DFT results

gas-phase dissociation nPrSH → nPr + SH, parent molecule: 1-propanethiol / CCSD(T)//ωB97X-D3(BJ) (remark: not checked against measurements) / bond dissociation energy at 0 K: 3.12 eV
a-SiO₂ (4.1 OH/nm²), reaction O-H* + Ru(cymene)(chd) → O-Ru(cymene)(chd·H)* (Ru(cymene)(chd) = (1,3-cyclohexadiene)(p-cymene)ruthenium) at a full inhibitor layer of acetic acid (bound by AcOH + OH* → C2H3O2* + H2O; 3.4 per nm²), less one molecule per cell,, 1.45 nm² cell, gas at 10 Pa / transition-state theory on rev-vdW-DF2//r²SCAN+rVV10 (remark: not checked against measurements; an unconfirmed saddle; one patch of a glass that a learned potential made; the slab has a lower form; with estimated vibrations) / Arrhenius activation energy of the reaction from the adsorbed state (250 °C): 0.61 eV / log10 of the rate constant of the reaction from the adsorbed state in s⁻¹ (250 °C): 6.6 / log10 of the forward rate per site in s⁻¹, ignoring the reverse reaction (250 °C): -3.3
the reaction Al(CH3)Cl2* → AlCl2* + CH3* on Ru(0001) / harmonic transition-state theory on rev-vdW-DF2 (remark: this method missed its lab check on barriers; no saddle, as the path falls straight to the products) / log10 of the backward rate constant in s⁻¹ (300 °C, per site at unit coverages): 10.3 / log10 of the reaction probability per collision from the gas (300 °C): 0.0
MgO (rock salt), (001) film at +2% biaxial strain, space group I4/mmm / r²SCAN+rVV10 (remark: not checked against measurements) / share of O in the valence band edge: 0.98 / share of O in the conduction band edge: 0.51 / share of Mg in the conduction band edge: 0.49
an intermediate of the gas-phase silylation Ir(EtCp)(cod) + SiH4 → Ir(SiH3)(cod) + EtCpH, singlet, whose only reacting bonds are the old Ir-C and the new Ir-Si; EtCpH: 1-ethylcyclopentadiene, cod: 1,5-cyclooctadiene / PBE0-D3(BJ)//ωB97X-D3(BJ) (remark: not checked against measurements) / enthalpy at 298 K relative to the separated reactants: 34.6 kJ/mol
neutral Rh atom interacting with a neutral Hf atom in vacuum, lowest electronic state found, the interaction energy over the bare nuclei's repulsion / scalar-relativistic r²SCAN (remark: not checked against measurements) / screening function (0.8 Å apart): 0.0106 / screening function (0.9 Å apart): 0.00698 / screening function (1 Å apart): 0.00458
polar o-phase (Pca21) HfO₂ (011) film with 8 layers of metal ions and vacuum on both sides, polar axis c, with 2 × (O replaced by 2 F) on each face per 37 Å² cell / PBEsol on r²SCAN+rVV10 geometries (remark: not checked against measurements; includes the effect of the field from its faces' net charge) / excess energy per surface area (mean of both faces, relative to the crystal and free HF and H2O at 0 K): -0.181 J/m² / energy relative to the bulk monoclinic (P21/c) phase and free HF and H2O at 0 K: 7.6 meV per cation
IrAl (space group Pm-3m), Co on Ir's site / PBEsol / local magnetic moment of the Co defect atom along the cell's: 0.91 μB
rearranged form of bare β-Ga2O3(010), after replacing 0.7 O per nm² by S, 1.37 nm² cell / HSE06//r²SCAN+rVV10 / highest occupied level of the slab's upper half (relative to vacuum): -7.39 eV / lowest unoccupied level of the slab's upper half (relative to vacuum): -4.35 eV
MnP-type NiSi(010) under a thin melt-quenched Al2O3 layer, layer of 48 atoms per nm², mean of 2 samples, 114 Å² surface cell / r²SCAN + Boltzmann transport (remark: this method missed its lab check on pure metals; a learned potential made the layer) / diffuseness 1 - p of electron scattering (share of drift momentum lost, 0 if specular): 0.914 / added resistivity times thickness per surface of a thick film (averaged over current directions): 19.82 μΩ cm nm / added resistivity times thickness per surface of a thick film (current along [100]): 15.65 μΩ cm nm / added resistivity times thickness per surface of a thick film (current along [001]): 24.00 μΩ cm nm
non-crystalline HfO₂ layer over a non-crystalline In₃GaZn₂O₈ underlayer, O atom (bonded to 2 Zn at 1.90 to 2.15 Å, 1 Ga at 2.04 Å and 1 In at 2.07 Å; 6.4 Å into the amorphous In3GaZn2O8 from the interface) in a stack / PBEsol ΔSCF on HSE06 geometries (remark: atoms' shifts narrowly missed their lab check; one small model of the interface) / core-level O 1s binding-energy shift (relative to the mean line inside the amorphous In3GaZn2O8): -0.33 eV / initial-state part of the O 1s shift (relative to the mean line inside the amorphous In3GaZn2O8): -0.28 eV / final-state (screening) part of the O 1s shift (relative to the mean line inside the amorphous In3GaZn2O8): -0.05 eV
Co at the coincidence interface of Ir(111) with O-terminated α-quartz SiO2(0001), one solute atom per 0.83 nm², matched at 13:4 surface cells, rotated by 13.9°, SiO2 strained by -0.4% and -0.4% / r2SCAN (remark: this method missed its lab check; an idealized interface, with no sites tried inside the SiO2; the partner has distorted; the fracture surfaces are metastable; the bare oxygen-rich face may have a lower form) / Rice-Wang change in the work of separation per solute atom (negative if embrittling) (solute on the Ir fracture surface): 0.47 eV / change in the work of separation per area (solute on the Ir fracture surface): 0.09 J/m²